Calculated properties

crystal & space group & method & result \\
\hline
LiErSn & P6$_{3}$mc & r²SCAN & Er-5d N(E$_{F}$) per eV per Er atom 0.41; Sn-5s N(E$_{F}$) per eV per Sn atom 0.002; Sn-5p N(E$_{F}$) per eV per Sn atom 0.085 \\
HfPd$_{6}$Zn & P4/mmm & r²SCAN & Hf-5d N(E$_{F}$) per eV per Hf atom 0.45; Pd-4d N(E$_{F}$) per eV per Pd atom 0.57; Zn-3d N(E$_{F}$) per eV per Zn atom 0.014 \\
Cs$_{4}$AgAuP$_{2}$ & C2/m & r2SCAN+rVV10 & 5p-projected electron count per Cs site in the occupied bands 5.9; occupied Cs 5p band center relative to the valence band maximum -9.98 eV; 4d-projected electron count per Ag site in the occupied bands 9.8; occupied Ag 4d band center relative to the valence band maximum -4.39 eV; 5d-projected electron count per Au site in the occupied bands 9.7; occupied Au 5d band center relative to the valence band maximum -4.01 eV \\
NaFeUN$_{3}$ & P2$_{1}$/m & r²SCAN & minimum iron–nitrogen bond distance d$_{min}$ 1.87 Å; minimum uranium–nitrogen bond distance d$_{min}$ 2.24 Å; minimum sodium–nitrogen bond distance d$_{min}$ 2.60 Å \\
CaRhBN & P4/nmm & r²SCAN & interband contribution to ε$_{2}$ at 3 eV 5.9; interband contribution to ε$_{2}$ at 5 eV 5.0 \\
Co2Pt2O7 & Fd-3m & r2SCAN+U & volume per atom 10.4 Å3/atom \\
ordered V$_{3}$In$_{0.5}$Ga$_{0.5}$ & Pm$\bar{3}$ & r²SCAN & B$_{0}$ 121 GPa \\
BiRhTiO$_{6}$ & P312 & HSE06 & calculated energy gap including spin-orbit interaction 0.00 eV \\
CsNaAl$_{2}$Cl$_{8}$ & R$\bar{3}$ & r2SCAN+rVV10 & electron effective mass in the ab plane 0.43 m_e; electron effective mass along the c axis 0.46 m_e \\
FePtAl2 & P4/mmm & r²SCAN & average interband ε₂ between 800 and 2500 nm 13 \\
Y3Co2Ga9 & Immm & r²SCAN & average net Bader charge per Y atom 1.59 e; average net Bader charge per Co atom -0.39 e; average net Bader charge per Ga atom -0.44 e \\
CaAs$_{2}$P & P$\bar{1}$ & r²SCAN & interband contribution to ε$_{2}$ at 3 eV 13; interband contribution to ε$_{2}$ at 5 eV 12 \\
Bi$_{3}$ScTi$_{3}$O$_{12}$ & Pc & r²SCAN & B 100 GPa \\
Ba(O2)2 & P21/c & r²SCAN & B$_{0}$ 30 GPa \\
Cu2SnSiAs4 & I-4 & HSE06 & calculated electronic band gap 0.00 eV \\
Ir$_{2}$FeSi & P4/mmm & r²SCAN & interband contribution to ε$_{2}$ at 0.5 eV 21; interband contribution to ε$_{2}$ at 0.75 eV 37; interband contribution to ε$_{2}$ at 1 eV 36; interband contribution to ε$_{2}$ at 1.25 eV 31; interband contribution to ε$_{2}$ at 1.5 eV 32; interband contribution to ε$_{2}$ at 2 eV 19 \\
NaTl$_{2}$RhF$_{6}$ & Fm$\bar{3}$m & r²SCAN & average net Bader charge per Na atom 0.91 e; average net Bader charge per Tl atom 0.89 e; average net Bader charge per Rh atom 1.65 e; average net Bader charge per F atom -0.72 e \\
CaAgO$_{2}$ & Cmme & r²SCAN & bare intraband plasma frequency ħω_p 2.92 eV; minimum Drude plasma frequency over polarization directions 1.22 eV; plasmonic figure of merit −ε′/ε″ at 633 nm 0.12; total solar absorptance of an opaque surface 56 %; visible light transmission (VLT) through a 10 nm film 62 %; average interband ε₂ between 800 and 2500 nm 4.6 \\
ScAu$_{5}$ & C2/m & r²SCAN & wavelength of the reflectance dip 510 nm; reflectivity at the bottom of the spectral dip 40 % \\
Pt$_{2}$InSn$_{2}$ & P6$_{3}$/mmc & r²SCAN & g(E$_{F}$) 0.34 per eV per atom \\
BiGaF$_{6}$ & R$\bar{3}$ & r²SCAN & C$_{15}$ -13.8 GPa \\
Y$_{2}$CoSi$_{2}$ & C2/m & r²SCAN & B$_{0}$ 99 GPa \\
VW$_{2}$Ru$_{9}$ & P4/mmm & r²SCAN & DOS(E$_{F}$) (with SOC) 0.90 per eV per atom; cohesive energy E$_{c}$ including the spin-orbit interaction 6.26 eV atom⁻¹ \\
MgGeBr$_{4}$ & C2/m & r2SCAN+rVV10 & average Bader volume of Mg 6.0 Å3; average Bader volume of Ge 17.3 Å3; average Bader volume of Br 36.0 Å3 \\